We ran r2SCAN+rVV10 on a gain peak (mostly the C-H stretch of CH bonded to two C and Ru) in the infrared difference spectrum (after less before, reacting groups only, field normal to the surface, 20 cm-1 line width) of the step RuCp2 → Ru(C5H5)* + C5H5* on Ta(110) (clean) (1.2 nm² per periodic cell) (remark: such values missed their lab check in r2SCAN+rVV10; the product may have lower forms) and found that its harm. freq. is 3235 cm^-1. When one impact of a neutral 50 eV Ar atom on Mo(110)(2×1)-O at half-monolayer coverage, threefold-hollow sites (incident along the normal, on a line that passes 0.97 Å from Mo 0.1 Å below the top and 1.70 Å from Mo at the top, slab at 0 K, depths below the host's highest atom, negative above it) is calculated with r2SCAN molecular dynamics (remark: one trajectory, not a mean), the distance of the incident particle from the nearest target atom 0.8 fs into the simulation is 3.75 angstrom, the distance of the incident particle from the nearest target atom 5 fs into the simulation is 3.28 angstrom, the distance of the incident particle from the nearest target atom 9.2 fs into the simulation is 2.88 angstrom, the distance of the incident particle from the nearest target atom 13.4 fs into the simulation is 2.33 angstrom, the distance of the incident particle from the nearest target atom 17.8 fs into the simulation is 1.78 angstrom and the distance of the incident particle from the nearest target atom 21.8 fs into the simulation is 1.49 angstrom. We ran r2SCAN+rVV10 on a gain peak (mostly the O-H stretch of OH bonded to Mo) in the infrared difference spectrum (after less before, reacting groups only, field normal to the surface, 20 cm-1 line width) of the step O-MoO2Cl* + H2O → O-MoO2(OH)* + HCl (earlier: MoO2Cl2 binds at O-H and loses Cl as HCl) on hydroxylated (-111) face of monoclinic-phase HfO$_{2}$ with singly coordinated OH at 2.3 nm⁻² and bridging OH at 2.3 nm⁻² (1.3 nm² per periodic cell) (remark: not checked against measurements; the product may have lower forms) and found that its gain in integrated IR intensity per cell, taken as that of one line of matching height is 120 km/mol. We ran r2SCAN on F interstitial at the 90° Shockley partial dislocation in silicon (Si) [Fd-3m] (Burgers vector 1/6⟨112⟩, line along ⟨110⟩, glide plane (111), core structure: glide set, with the single-period reconstruction, one defect per 15.4 Å of line) and found that its d$_{min}$(F–X) in bulk, X = any neighboring atom, charge state +1 is 1.75 angstrom and its Löwdin charge of F in the bulk, charge state +1 is -0.41 e.